crystal  symmetry  method  theoretical energy gap [eV]
orthorhombic Pt5Au intermetallic  Cmmm, #65  BLYP  0.0